First-principles data

Formula & Space group & System & Functional & Remark & Result \\
\hline
ordered NbS$_{0.5}$Se$_{1.5}$ & P$\bar{6}$m2, no. 187 & neutral S vacancy, 36-atom cell & HSEsol & - & DOS near E$_{F}$ (about ±0.4 eV) 0.531 states/eV per atom \\
Mo$_{4}$Ni$_{3}$ & P6/mmm, no. 191 & Cu substitutional on Ni, 16.7% Cu & DFT-r2SCAN & - & DOS near E$_{F}$ (about ±0.4 eV) 1.058 states/eV per atom \\
Ca$_{2}$GaGeAs & P2$_{1}$/m, no. 11 & P substitutional on Ge, 1 in 6 & DFT-PBEsol & doubtful: it relaxed to a cell whose proportions differ from the given one's by over 8% & DOS near E$_{F}$ (about ±0.4 eV) 0.223 states/eV per atom \\
Sc2Zn3In3 & Pmmm & - & DFT-PBEsol & - & DOS near E$_{F}$ (about ±0.4 eV) 0.479 states/eV per atom \\
Ti3AlC & Pm-3m & Si substituting for C, 1 in 8 & DFT-HSE06 & - & DOS near E$_{F}$ (about ±0.4 eV) 0.488 states/eV per atom \\
ScRh$_{6}$As$_{4}$ & P$\bar{6}$m2, no. 187 & neutral As vacancy (6-fold site), 33-atom cell & MS1 & doubtful: the average over energy may be far from the value at the Fermi level itself, and can even change the other way & DOS near E$_{F}$ (about ±0.4 eV) 0.478 states/eV per atom \\
LaY$_{2}$Cu$_{2}$Al$_{7}$ & C2/m, no. 12 & - & SG4 & - & DOS near E$_{F}$ (about ±0.4 eV) 0.410 states/eV per atom \\
Ti$_{2}$Pd$_{2}$Au$_{2}$InAl & P$\bar{4}$m2, no. 115 & - & vdW-DF3-opt1 & - & DOS near E$_{F}$ (about ±0.4 eV) 0.610 states/eV per atom \\
ZrNi6Si6 & P6/mmm & - & LAK & doubtful: the average over energy may be far from the value at the Fermi level itself, and can even change the other way & DOS near E$_{F}$ (about ±0.4 eV) 0.532 states/eV per atom \\
RuCoNi$_{2}$Al$_{4}$ & P4/mmm, no. 123 & In substitutional on Ru, 1 in 4 & DFT-r2SCAN & - & DOS near E$_{F}$ (about ±0.4 eV) 0.359 states/eV per atom; DOS spin polarization near E$_{F}$ -0.25 %; total spin magnetic moment of the cell 4.891 μ_B; maximum atom-resolved spin moment 1.086 μ_B \\
TaRu$_{3}$B & Pm$\bar{3}$m, no. 221 & neutral antisite Ru on the B sublattice, 40-atom cell & r²SCAN+SOC & - & DOS near E$_{F}$ (about ±0.4 eV) 0.453 states/eV per atom \\
CoNiCu2 & P-6m2 & - & SOGGA & - & DOS near E$_{F}$ (about ±0.4 eV) 1.022 states/eV per atom; DOS spin polarization near E$_{F}$ -48.72 %; maximum atom-resolved spin moment 1.564 μ_B \\